{"formula": "2H-tungsten diselenide", "sg": "P63/mmc", "xc": "a photodiode's simulation (drift-diffusion, with HSE06's gap and carriers and r²SCAN+rVV10's spectrum)", "bandwidth-efficiency product (BEP) [GHz]": 0.00}
{"formula": "LaGaTe2", "sg": "P21/m", "xc": "a photodiode's simulation (drift-diffusion, with HSE06's gap and carriers and r²SCAN+rVV10's spectrum)", "bandwidth-efficiency product (BEP) [GHz]": 0.00, "photodiode quantum efficiency (QE) at 940 nm [%]": 0.00}
{"formula": "forsterite (Mg2SiO4)", "sg": "Pnma", "xc": "a photodiode's simulation (drift-diffusion, with HSE06's gap and AMSET on r²SCAN's bands)", "bandwidth-efficiency product (BEP) [GHz]": 0.00, "photodiode quantum efficiency (QE) at 193 nm [%]": 0.00}
{"formula": "SrAu2SiSe4", "sg": "I222", "xc": "a photodiode's simulation (drift-diffusion, with HSE06's gap and carriers and r²SCAN+rVV10's spectrum)", "bandwidth-efficiency product (BEP) [GHz]": 0.00, "photodiode quantum efficiency (QE) at 850 nm [%]": 0.00}
{"formula": "ordered ZnSe0.2S0.8", "sg": "I-4m2", "xc": "a photodiode's simulation (drift-diffusion, with HSE06's gap and AMSET on r²SCAN's bands)", "bandwidth-efficiency product (BEP) [GHz]": 0.00, "photodiode quantum efficiency (QE) at 580 nm [%]": 0.00}
{"formula": "stannite CuZn2InS4", "sg": "I-42m", "xc": "a photodiode's simulation (drift-diffusion, with HSE06's gap and carriers and r²SCAN's spectrum)", "bandwidth-efficiency product (BEP) [GHz]": 0.00, "photodiode quantum efficiency (QE) at 980 nm [%]": 0.00}
{"formula": "Ca2ZrO4", "sg": "Pbam", "xc": "a photodiode's simulation (drift-diffusion, with HSE06's gap and AMSET on r²SCAN's bands)", "bandwidth-efficiency product (BEP) [GHz]": 0.00, "photodiode quantum efficiency (QE) at 248 nm [%]": 0.00}
{"formula": "ordered Mg0.25Cd0.75Se", "sg": "P-43m", "xc": "a photodiode's simulation (drift-diffusion, with HSE06's gap and carriers and r²SCAN+rVV10's spectrum)", "bandwidth-efficiency product (BEP) [GHz]": 0.00, "photodiode quantum efficiency (QE) at 850 nm [%]": 0.00}
{"formula": "ordered Sc0.25Al0.75N", "sg": "Amm2", "xc": "a photodiode's simulation (drift-diffusion, with HSE06's gap and AMSET on r²SCAN's bands)", "bandwidth-efficiency product (BEP) [GHz]": 0.00, "photodiode quantum efficiency (QE) at 670 nm [%]": 0.00}
{"formula": "Ba2MgO3", "sg": "C2/c", "xc": "a photodiode's simulation (drift-diffusion, with HSE06's gap and AMSET on r²SCAN's bands)", "bandwidth-efficiency product (BEP) [GHz]": 0.00, "photodiode quantum efficiency (QE) at 248 nm [%]": 0.00}